First-principles data

| Compound | Symmetry | Functional | Result |
|---|---|---|---|
| Co₁₁Lu₃B₄ | P6/mmm, No. 191 | r2SCAN meta-GGA | mean Bader basin volume V_Bader of Lu 13.3 Å^3; mean Bader basin volume V_Bader of Co 12.2 Å^3; mean Bader basin volume V_Bader of B 8.2 Å^3 |
| BiMg₂CaN | P4/mmm, No. 123 | r2SCAN meta-GGA | mean Bader basin volume V_Bader of Ca 12.6 Å^3; mean Bader basin volume V_Bader of Mg 6.6 Å^3; mean Bader basin volume V_Bader of Bi 48.1 Å^3; mean Bader basin volume V_Bader of N 21.8 Å^3 |
| Ni₂VP₃ | Pmc2₁, No. 26 | r2SCAN meta-GGA | mean Bader basin volume V_Bader of V 8.9 Å^3; mean Bader basin volume V_Bader of Ni 10.1 Å^3; mean Bader basin volume V_Bader of P 14.7 Å^3 |
| FeMn₅O₁₂ | C2/m, No. 12 | r2SCAN+U+rVV10 | mean Bader basin volume V_Bader of Mn 6.8 Å^3; mean Bader basin volume V_Bader of Fe 6.9 Å^3; mean Bader basin volume V_Bader of O 12.2 Å^3 |
| Fe₈V | I4/mmm, No. 139 | r2SCAN meta-GGA | mean Bader basin volume V_Bader of V 10.2 Å^3; mean Bader basin volume V_Bader of Fe 12.0 Å^3 |
| Al₃Cu₂Ca | P6/mmm, No. 191 | r2SCAN meta-GGA | mean Bader basin volume V_Bader of Ca 13.8 Å^3; mean Bader basin volume V_Bader of Cu 21.5 Å^3; mean Bader basin volume V_Bader of Al 14.9 Å^3 |
| Hf₇N₈ | P1̄, No. 2 | r2SCAN meta-GGA | mean Bader basin volume V_Bader of Hf 10.9 Å^3; mean Bader basin volume V_Bader of N 13.3 Å^3 |
| URbI₂Br₈ | P1̄, No. 2 | r2SCAN+rVV10 | mean Bader basin volume V_Bader of Rb 29.1 Å^3; mean Bader basin volume V_Bader of U 18.6 Å^3; mean Bader basin volume V_Bader of I 43.9 Å^3; mean Bader basin volume V_Bader of Br 38.0 Å^3 |
| GaZnMn | Cmcm, No. 63 | r2SCAN meta-GGA | mean Bader basin volume V_Bader of Mn 12.9 Å^3; mean Bader basin volume V_Bader of Zn 14.3 Å^3; mean Bader basin volume V_Bader of Ga 16.3 Å^3 |
| Pa₂F₉ | I4̄3m, No. 217 | r2SCAN meta-GGA | mean Bader basin volume V_Bader of Pa 14.6 Å^3; mean Bader basin volume V_Bader of F 13.4 Å^3 |
| Pt₂Sc₂Ge₃ | Cmcm, No. 63 | r2SCAN meta-GGA | mean Bader basin volume V_Bader of Sc 11.8 Å^3; mean Bader basin volume V_Bader of Pt 21.1 Å^3; mean Bader basin volume V_Bader of Ge 19.2 Å^3 |
| TaLaGe₃ | P6₃/mmc, No. 194 | r2SCAN meta-GGA | mean Bader basin volume V_Bader of La 21.5 Å^3; mean Bader basin volume V_Bader of Ta 16.4 Å^3; mean Bader basin volume V_Bader of Ge 21.8 Å^3 |
| PaSc₂Tl₂Se₆ | C2/m, No. 12 | r2SCAN+rVV10 | mean Bader basin volume V_Bader of Tl 31.6 Å^3; mean Bader basin volume V_Bader of Sc 10.9 Å^3; mean Bader basin volume V_Bader of Pa 21.0 Å^3; mean Bader basin volume V_Bader of Se 34.4 Å^3 |
| LiNpBr5 | C2/c | r2SCAN+U | mean Bader basin volume V_Bader of Li 4.0 Å^3; mean Bader basin volume V_Bader of Np 19.8 Å^3; mean Bader basin volume V_Bader of Br 42.6 Å^3 |
| Nb₂TaHf | Fm3̄m, No. 225 | r2SCAN meta-GGA | mean Bader basin volume V_Bader of Hf 16.3 Å^3; mean Bader basin volume V_Bader of Ta 20.8 Å^3; mean Bader basin volume V_Bader of Nb 19.2 Å^3 |
| MgK₃Br₆ | Cmc2₁, No. 36 | r2SCAN+rVV10 | mean Bader basin volume V_Bader of K 22.2 Å^3; mean Bader basin volume V_Bader of Mg 6.2 Å^3; mean Bader basin volume V_Bader of Br 43.6 Å^3 |